Crystal  Symmetry  System  Theory  WF [eV]
(0001)-oriented Ru2AgBa3O9 surface  P6_3/mmc, hexagonal  -  r²SCAN  3.9
NaPtGa2  Pnma  (011) surface  r2SCAN+rVV10  3.1
La7Sc8ThO24  P-1  (010) surface  r²SCAN  2.7
Y5Pd2Cu2  I4/mmm  (001) surface  r²SCAN  3.4
V2Ga2C  P63/mmc  (0001) surface  r²SCAN  4.2
La2NSe  P4/nmm  (001) surface  r²SCAN  1.3
(21-30)-oriented GaTi10Sb6 surface  P-31m, trigonal  -  r²SCAN  4.3
(0001)-oriented Pd2Ba3 surface  R-3, rhombohedral  -  r²SCAN  2.0
Hf3Nb4N8  P63/mmc  (11-22) surface  r²SCAN  3.3
(1 1 1)-oriented PtIr2Zr surface  P4/mmm, tetragonal  -  r²SCAN  4.9
(21-30)-oriented Pt2Fe3La surface  P6/mmm, hexagonal  -  r²SCAN  3.4
(1 0 0)-oriented RuTiCuO6 surface  Cmmm, orthorhombic  -  r²SCAN  6.8
(10-17)-oriented Tc2Mo2Ti3 surface  R-3m, rhombohedral  -  r²SCAN  4.6
(1 3 1)-oriented PdNi5 surface  Cmmm, orthorhombic  -  r²SCAN  4.8
(1 0 1)-oriented Ir5Ge3 surface  I4/mcm, tetragonal  -  r²SCAN  4.9
(0001)-oriented YBaS2 surface  R-3m, rhombohedral  -  PBEsol  2.4